Calculated properties

Task: estimate the PBE+D3(BJ) result for an isolated sheet of 2H-SnS<sub>2</sub> (3 layers thick).
Answer: cleaving energy 0.33 J m⁻²

Q: What does PBE+D3(BJ) give for an isolated sheet of As<sub>2</sub>S<sub>3</sub> (P2<sub>1</sub>/c) (thickness 1 layer)?
A: The cleaving energy is 0.37 J m⁻².

Q: What does rev-vdW-DF2 give for an isolated sheet of LiNH<sub>2</sub>O<sub>3</sub> (P2<sub>1</sub>/c) (thickness 1 layer)?
A: The cleaving energy is 0.60 J m⁻².

Task: estimate the PBE+D3(BJ) result for an isolated sheet of gamma-InSe (R3m) (3 layers thick).
Answer: cleaving energy 0.31 J m⁻²